First-principles data

crystal, space group, case, functional, surface energy [J/m²]
GdNi3AlB, P6/mmm, (10-10) surface, r²SCAN, 1.8
Ba₈ScRh₇F₄₀(112̄), P1̄, -, r²SCAN, 0.7